Simulation summary

With MACE-MPA-0 (machine-learned potential), we obtain for thallium indium disulfide-III (ε_biax = +1% in the (11-20) plane) a lowest optical phonon at the zone centre (negative if imaginary) of 15.84 cm⁻¹.